Computed values

otherwise H-passivated Si(001)-(2×1) surface, band of the Ge-H stretch of GeH2 bonded to two Si (the higher in wavenumber of 2 such; one mode per cell) at the reacting site before the step Cl* + H* → HCl(g) (with both atoms from the first of two neighbouring top atoms that aren't dimerised (SiH-Cl and GeH-H); each site atom also has an outer H), simulation cell of 2.4 nm² by r2SCAN+rVV10 => band position (harmonic approximation) 2153 cm^-1, band position with Morse anharmonic correction 2076 cm^-1, harmonic frequency of the deuterated isotopologue (D replacing H) 1533 cm^-1
(101) surface of α-cristobalite SiO2 with 4.9 NH2 groups per nm², gain peak (mostly the N-H stretch of NH2 bonded to Hf and Si) in the infrared difference spectrum (after less before, reacting groups only, field normal to the surface, 20 cm-1 line width) of the step N-H* + HfCl4 → N-HfCl3* + HCl, simulation cell of 1.6 nm² by r2SCAN+rVV10 (remark: such values missed their lab check in r2SCAN+rVV10; one of several forms of this termination; the product may have lower forms) => band position (harmonic approximation) 3520 cm^-1
hydroxylated (0001)-oriented wurtzite ZnO surface with 5.6 × 10¹⁴ bridging OH/cm², band of the antisymmetric Si-C stretch of CH3 bonded to Si (mixed with the rock of CH3 bonded to Si; one mode per cell) at the reacting site after the step O-H* + SiMe3(NMe2) → O-SiMe3* + HNMe2, simulation cell of 1.1 nm² by rev-vdW-DF2 (remark: such values missed their lab check in r2SCAN+rVV10; the slab has an unscreened polarization field; the product may have lower forms) => band position (harmonic approximation) 653 cm^-1
β-Si3N4(0001) with no adsorbed species, band of the wag of CH2 bonded to C and N (2 modes per cell) at the reacting site after the step Hf(NEtMe)4 → Hf(NEtMe)3* + NEtMe*, simulation cell of 1.5 nm² by rev-vdW-DF2 (remark: such values missed their lab check in r2SCAN+rVV10; the product may have lower forms) => ω_harm (intensity-weighted mean) 1342 cm^-1
m-HfO2, (O_i–Si_Hf) defect complex, charge 0, at a 4-fold site of O, C1 symmetry, local vibrational mode: the 2nd highest of 2, mainly a stretch of O-Si by PBEsol at r2SCAN's lattice (remark: its lab check passed, but had no case like this; may lie within the host's longitudinal optical band) => harmonic wavenumber ν̃ 807 cm^-1
α-Al2O3 (space group R-3c, No. 167), (H_i–Si_Al) defect complex, charge -1, C3 symmetry, local vibrational mode: the 2nd highest of 2, a bend or wag of H across its bonds to Si and Al, 2-fold degenerate by PBEsol at r2SCAN's lattice => harmonic wavenumber ν̃ 1249 cm^-1